compound & method & remark & result \\
\hline
elementary step CH$_{3}$* + O* → CH$_{2}$* + OH* on Mo(111) & harmonic transition-state theory on r2SCAN+rVV10//rev-vdW-DF2 & the same calculation in rev-vdW-DF2 missed its lab check on barriers & log10 of the forward rate constant in s⁻¹ at 200 °C, per site at unit coverages 1.9; log10 of the forward rate constant in s⁻¹ at 300 °C, per site at unit coverages 3.8; log10 of the forward rate constant in s⁻¹ at 400 °C, per site at unit coverages 5.1; log₁₀(k_−1/s⁻¹), reverse step, per site with θ = 1 for each reacting adsorbate, T = 300 °C 8.3 \\
H-transfer step from adsorbed C$_{2}$H$_{5}$ to the Ru(10$\bar{1}$1) surface, C$_{2}$H$_{5}$* → CH$_{3}$CH* + H* & harmonic transition-state theory on r2SCAN+rVV10//rev-vdW-DF2 & the same calculation in rev-vdW-DF2 missed its lab check on barriers & log10(k$_{1}$/s⁻¹), forward step, T = 200 °C 11.3; log10(k$_{1}$/s⁻¹), forward step, T = 300 °C 11.6; log10(k$_{1}$/s⁻¹), forward step, T = 400 °C 11.9; log₁₀(k_−1/s⁻¹), reverse step, per site with θ = 1 for each reacting adsorbate, T = 300 °C 5.5 \\